DFT results

crystal, symmetry, case, theory, remark, result, measured
TlGaSeTe, -, two-dimensional (2D) nanosheet, PBE, doubtful, WF 4.82 eV, -
Sn6C5Ge, P3m1, at 4 GPa, PBEsol, -, calculated energy gap 0.00 eV, -
ordered Ga₀.₅In₀.₅P₀.₅Sb₀.₅, "Pmm2, #25", (001) in-plane biaxial strain of -2%, PBE, -, cell volume per atom 27.5 Å³/atom, -
WMo₅C₆, "Amm2, #38", -0.5% uniaxial deformation along [001], PBEsol, -, mean density of states in a window of roughly ±0.4 eV centred on EF 0.212 states/eV per atom; ΔE vs. the undeformed cell 0.454 meV per atom; uniaxial normal stress (compression negative) -2.884 GPa, -
YScSi₂O₇, "C2, #5", (001) in-plane biaxial strain of +1%, PBE, -, cell length a 6.818 angstrom; b 8.864 angstrom; unit-cell parameter c 4.692 angstrom; crystal density 3.619 g/cm3; mean nearest-neighbour (NN) spacing 1.744 angstrom; minimum first-shell coordination distance d_min of Sc 2.137 angstrom, -
KFeTiF₆, "Imma, #74", -, PBE+U, -, ΔEf -3.17 eV per atom, -
ordered SnCd₀.₅Zn₀.₅O₂, "P4/mmm, #123", -, PBE, -, ΔEf -0.90 eV per atom, -
SnGeSi, "P3m1, #156", "-3% strain along [112̄0], no Poisson relaxation", PET-OMAD-S (machine-learned potential), -, ΔE vs. the undeformed cell 7.867 meV per atom; uniaxial normal stress (compression negative) -3.368 GPa, -
AuTeI, P21/c, "+3% biaxial strain in the (010) plane, other dimensions held", PBE0@PBE, -, calculated min. direct gap 2.084 eV, "unstrained AuTeI (P21/c): optical gap = 0.9 eV (approximate value, spectral reflectance)"
CdSnZn2O4, Imm2, at 2.5 GPa, PBE+D3(BJ), -, cell length a 5.623 angstrom; b 5.669 angstrom; unit-cell parameter c 7.328 angstrom; crystal density 6.054 g/cm3; mean nearest-neighbour (NN) spacing 2.068 angstrom; minimum first-shell coordination distance d_min of O 2.011 angstrom, -
Sn3Si5, P-43m, -, GFN1-xTB (tight binding), -, incompressibility 73 GPa, -
Ta₂NbPS₁₀, "Pmm2, #25", -, PBEsol, -, ΔEf -0.40 eV per atom, -